First-principles data

1. V3Mn4Al (Pmmm): r²SCAN shear modulus 84 GPa, Young's modulus 196 GPa